DFT results

formula, symmetry, system, functional, remark, ²⁷Al isotropic hyperfine coupling constant [MHz], ²⁷Al dipolar hyperfine coupling b (A∥ = a_iso + 2b) [MHz]
2H-AlN, -, "nitrogen vacancy defect next to a carbon atom occupying a nitrogen lattice site, charge +1, spin 1/2, about Cs symmetry, nucleus: Al with 2 N at 1.84 Å and 1 C at 1.85 Å, 3.47 Å from the atom with the most spin", DD-PBE0 on HSE06 geometries, the isotropic part lacks core polarization, -21.6, 3.87
alpha-Al2O3, R-3c, "oxygen vacancy defect next to a chlorine atom occupying an oxygen lattice site, charge 0, spin 1/2, about C1 symmetry, nucleus: Al with 2 O at 1.85 to 1.93 Å and 1 Cl at 2.27 Å, with the most spin", PBEsol on HSE06 geometries, the isotropic part lacks core polarization, 18.4, 41.5